Simulation summary

When I-4 ZnIn2Se4(001) on Fd-3m Si(100), fit 3 is calculated with r2SCAN+rVV10, the shortest distance across is 2.35 Å and the interface dipole is 0.0755 eV.